Simulation summary

ZrSnTiSe₆ in Cm, no. 8, lattice fixed to that of TiSnPtSe₆ by PBE+D3(BJ) => density of states within about 0.2 eV of the Fermi level 0.239 states/eV per atom
FeMnTa₂ in P4/mmm, no. 123 by GGA-PBE (remark: without LO-TO splitting) => top optical phonon 265 cm⁻¹
AuIn2Sn2Sb in R3m, +2.4% biaxial strain in the (0001) plane, other dimensions held by GGA-PBEsol => density of states within about 0.2 eV of the Fermi level 0.453 states/eV per atom, mean in-plane stress, positive in tension 2.211 GPa
D023 Al₃Zr in I4/mmm, no. 139, (001)-plane biaxial strain: +1% by r²SCAN => theoretical band gap 0.00 eV [observed: unstrained Al3Zr (tetragonal, I4/mmm): band gap = 0 eV (a metal, no gap)]